Calculated properties

HSE06 gives silver dithionate in P2_1/m, monoclinic (remark: doubtful: this method may have relaxed the cell to another structure than the given one) a calculated E_g^dir of 3.481 eV.